4Hb-tantalum diselenide (space group P6₃/mmc, #194), Si-on-Se substitution (SiSe) (site 1 of 2), 1/24 substitution by r²SCAN+rVV10 -> cell parameter a 3.471 Å, lattice parameter c 24.99 Å, mean dopant–neighbour distance over the 3 closest atoms 2.518 Å, relative change in mean atomic volume -1.042 %
Al5As2Sb3 (space group Cm) by PET-MAD-S 1.6+D3(BJ) (machine-learned potential) -> formation energy from the elements -0.35 eV/atom
CaY₄Rh₅ (space group P4/mmm, #123), (101) surface plane, 10.0 Å thick film by LDA -> calculated band gap 0.00 eV
NbW₆Mo₅ (space group Immm, #71) by BEEF-vdW -> electronic density of states near the Fermi level (within about 0.4 eV) 0.496 states/eV per atom
Nb₅WCN₅ (space group Cm, #8), neutral vacancy on the Nb sublattice (VNb) (site 1 of 5), periodic cell with 36 atoms by r²SCAN -> average nearest-neighbor outward relaxation at the defect site 0.078 Å, maximum host-atom displacement Δr_max 0.113 Å
SrCaPt₂Al₆ (space group Amm2, #38) by PET-OMAD-S (machine-learned potential) -> shear sound speed (polycrystalline) 2.369 km/s, θ_D from the mean sound velocity 291.1 K
BaCaPb (space group P4/nmm), (100) surface, 10.5 Å film by PBEsol -> ionisation energy 2.65 eV
SrCa₂Zn₃ (space group P4/mmm, #123), (110) surface plane, 10.4 Å thick film by HSE06 -> calculated band gap 0.00 eV
NiNb₂S₆ (space group C2/m, #12), neutral Ni self-interstitial (Niᵢ), pure-element reservoirs, 27-atom supercell by vdW-DF-cx (remark: doubtful: it includes the strain energy of another functional's geometry) -> defect formation energy -0.02 eV
Hf₄TaSe₁₀ (space group P1̄, #2), La-on-Hf substitution (LaHf) (site 1 of 2), 1/8 substitution by HSE06+D3(BJ) (remark: doubtful: it includes the strain energy of another functional's geometry) -> substitution energy E_sub -0.05 eV
Pt₇Pd₂ (space group P3̄1m, #162), (0001) surface plane, 13.5 Å thick film by MS-PBEl (remark: doubtful: it includes the strain energy of another functional's geometry) -> surface energy 1.65 J/m²
TiAuZn₂ (space group Fm3̄m, #225), (110) surface plane, 6.6 Å thick film by r²SCAN -> electronic density of states near the Fermi level (within about 0.2 eV) 0.695 states/eV per atom